{"compound": "OH-terminated α-cristobalite SiO₂(101) bearing 4.9 single Si–OH groups per square nanometer", "system": "O atom (in C2H6O2Sb; bonded to H and Sb; accepting an H bond from O, donating an H bond to O) of the adsorbed product of the step O-Sb(OEt)2* + H2O → O-Sb(OH)(OEt)* + EtOH (earlier: Sb(OEt)3 binds at O-H and loses OEt as EtOH), adsorbate coverage of 0.61 per nm²", "method": "r²SCAN+rVV10", "remark": "the product may have lower forms", "length of the O–H bond [Å]": 0.98, "length of the O–Sb bond [Å]": 1.96, "H···A contact length of the accepted hydrogen bond (D = O) [Å]": 1.78, "length of the hydrogen bond donated to oxygen, measured between H and the acceptor [Å]": 1.98, "height above the topmost non-hydrogen atom of the adsorbate-free surface [Å]": 1.4}
{"compound": "bare hexagonal La2O3(0001)", "system": "surface O atom (bonded to H and 3 La; donating an H bond to Br; 0.4 Å above the adsorbate-free surface's top heavy atom) beside reacted HBr (split into Br (on La) and H (on O)), coverage 0.83 per nm²", "method": "r²SCAN+rVV10", "remark": "other products may be lower", "length of the O–H bond [Å]": 0.97, "smallest bond length d(O–La) [Å]": 2.45, "d_max(O–La) [Å]": 2.61, "length of the hydrogen bond donated to bromine, measured between H and the acceptor [Å]": 2.57}
{"compound": "amorphous HfO₂ bearing 6.7 OH groups per square nanometer", "system": "surface O atom (bonded to H and Hf, and to Ti of the adsorbate; 2.0 Å below the adsorbate-free surface's top heavy atom; one of 2 alike) beside intact adsorbed TiF4, adsorbate coverage of 0.84 per nm²", "method": "r²SCAN+rVV10", "remark": "one small patch, and a learned potential made the glass; partly dissociated, with a bond stretched by over 18%; a bond of the surface opens", "length of the O–H bond [Å]": 0.96, "length of the O–Hf bond [Å]": 2.19, "distance from surface O to the bonded Ti atom of the adsorbate [Å]": 2.03}
{"compound": "amorphous Si₃N₄ surface with 4.3 NH₂ and 4.3 NH groups per nm²", "system": "O atom (in C11H20O2; bonded to H and C; donating an H bond to O) of reacted 2,2,6,6-tetramethyl-3,5-heptanedione (enol) (inserted into a surface Si-N bond), adsorbate coverage of 0.43 per nm²", "method": "r²SCAN+rVV10", "remark": "one small patch, and a learned potential made the glass; the surface is metastable, as it has a lower form; other products may be lower", "length of the O–H bond [Å]": 0.98, "length of the O–C bond [Å]": 1.36, "length of the hydrogen bond donated to oxygen, measured between H and the acceptor [Å]": 1.71, "height above the topmost non-hydrogen atom of the adsorbate-free surface [Å]": 1.1}
{"compound": "amorphous InGaZnO4 with 6.9 OH per nm²", "system": "surface O atom (bonded to H, and to Hf of the adsorbate; accepting an H bond from O, donating an H bond to O; 1.5 Å below the adsorbate-free surface's top heavy atom) beside the adsorbed product of the step O-H* + O-Hf(NMe2)3* → (O)2Hf(NMe2)2* + HNMe2 (earlier: Hf(NMe2)4 binds at O-H and loses NMe2 as HNMe2), coverage 0.86 per nm²", "method": "r²SCAN+rVV10", "remark": "one small patch, and a learned potential made the glass; the surface is metastable, as it has a lower form; the product may have lower forms", "length of the O–H bond [Å]": 0.97, "distance from surface O to the bonded Hf atom of the adsorbate [Å]": 2.01, "length of the hydrogen bond donated to oxygen, measured between H and the acceptor [Å]": 1.88, "H···A contact length of the accepted hydrogen bond (D = O) [Å]": 1.94}
{"compound": "hydroxylated wurtzite ZnO(0001) (5.6 bridging OH/nm²)", "system": "surface O atom (bonded to H and 2 Zn; 0.1 Å above the adsorbate-free surface's top heavy atom) beside the adsorbed product of the step OH* + AcOH → OAc* + H2O, adsorbate coverage of 0.92 per nm²", "method": "r²SCAN+rVV10", "remark": "the slab has an unscreened polarization field; the product may have lower forms", "length of the O–H bond [Å]": 0.96, "smallest bond length d(O–Zn) [Å]": 2.03, "d_max(O–Zn) [Å]": 2.04}
{"compound": "clean (110) surface of tungsten", "system": "O atom (bonded to H and S) of intact adsorbed MeSO3H, adsorbate coverage of 0.88 per nm²", "method": "r²SCAN+rVV10", "remark": "at best metastable, as a reacted form is lower", "length of the O–H bond [Å]": 1.03, "length of the O–S bond [Å]": 1.55, "height above the topmost non-hydrogen atom of the adsorbate-free surface [Å]": 3.2}
{"compound": "hydroxylated monoclinic ZrO2(-111), with 4.5 bridging OH per nm²", "system": "surface O atom (bonded to H and Zr, and to Hf of the adsorbate; 0.9 Å above the adsorbate-free surface's top heavy atom) beside intact adsorbed HfCp2Cl2, coverage 0.75 per nm²", "method": "r²SCAN+rVV10", "remark": "partly dissociated, with a bond stretched by over 18%; at best metastable, as a reacted form is lower; a bond of the surface opens", "length of the O–H bond [Å]": 0.96, "length of the O–Zr bond [Å]": 2.15, "distance from surface O to the bonded Hf atom of the adsorbate [Å]": 2.14}